First-principles data

CCSD(T)//ωB97X-D3(BJ) gives the gas-phase dissociation Ga(Me-amd) → Ga + Me-amd (Me-amd: N,N'-dimethylacetamidinato) (remark: not checked against measurements) a bond strength (BDE, 0 K) of 3.70 eV.
r²SCAN-D4//ωB97X-D3(BJ) gives the gas-phase dissociation Ta(NEt)F3 → Ta(NEt)F2 + F (remark: not checked against measurements) a bond strength (BDE, 0 K) of 6.52 eV.